O vacancy near the interface of monoclinic HfO₂(001) on amorphous SiO₂, d = 4.6 Å from interface 2 into a-SiO₂, local coordination 2 × Si by DFT-HSE06 (remark: one site in one model; shallow levels aren't counted) → equilibrium defect charge state for EF at the monoclinic HfO₂ VBM 2 e, stable charge with the Fermi level at the CBM of monoclinic HfO₂ 0.00 e